Calculated properties

HSE06 hybrid DFT gives an N vacancy near the interface of Si3N4 on GaN(1-100) (0.5 Å into the GaN from interface 2, at a site bonded to 3 Ga + 1 Si) (remark: one site in one model; shallow levels aren't counted; includes a wider rearrangement of the stack) a stable defect charge at E_F − E_V = 0, with E_V that of GaN of 3 e and a stable charge state for the Fermi level at the GaN conduction band minimum of -1 e.
HSE06 hybrid DFT gives interstitial H near the interface of Al2SiO5 on GaN(0001) (1.8 Å into the amorphous Al2SiO5 from interface 1, the Ga face, (0001), of GaN against Al2SiO5, bonded to 1 O at charge +1, bonded to 1 Si at charge -1) (remark: one site in one model; shallow levels aren't counted; includes a wider rearrangement of the stack; its depth differs with its charge) a stable defect charge at E_F − E_V = 0, with E_V that of GaN of 1 e and a stable charge state for the Fermi level at the GaN conduction band minimum of -1 e.
TASK gives a Ga dangling bond (backed by three N) with Si in place of the Ga near the interface of SiO2 on GaN(1-100) (0.6 Å into the GaN from interface 1) (remark: one site in one model; shallow levels aren't counted) a stable defect charge at E_F − E_V = 0, with E_V that of GaN of 2 e and a stable charge state for the Fermi level at the GaN conduction band minimum of 0.00 e.
r2SCAN meta-GGA predicts that a Ga vacancy near the interface of pseudomorphic Al0.25Ga0.75N on GaN(0001) (1.6 Å into the GaN from interface 2, the N face, (000-1), of GaN against Al0.25Ga0.75N, at a site bonded to 4 N) (remark: one site in one model; shallow levels aren't counted; the defect moves or rebonds away from this site) has a stable defect charge at E_F − E_V = 0, with E_V that of GaN of 3 e and a stable charge state for the Fermi level at the GaN conduction band minimum of -3 e.
HISS gives an N vacancy near the interface of pseudomorphic Al0.5Ga0.5N on GaN(0001) (3.5 Å into the Al0.5Ga0.5N from interface 1, the Ga face, (0001), of GaN against Al0.5Ga0.5N, at a site bonded to 2 Al + 2 Ga) (remark: one site in one model; shallow levels aren't counted) a stable defect charge at E_F − E_V = 0, with E_V that of GaN of 3 e and a stable charge state for the Fermi level at the GaN conduction band minimum of 0.00 e.